Q: What does r²SCAN+rVV10 give for the etch step *GaCl2 + Cl2(g) → *GaCl2-Cl + Cl (on 1 N), where Cl is shared with Ga (Cl2 splitting its Cl-Cl bond; once the site has reacted with 2 Cl2) on bare (10-10) surface of GaN (0.99 nm² cell) (remark: the reference surface relaxed to a lower form; the saddle covers only a later part of the step; the site starts with other ligands than the equation's; charges from the smooth valence density)?
A: The Bader charge of the reacting Ga atom at the transition state is 1.59 e and the Bader charge of the reacting N atom at the transition state is -1.13 e.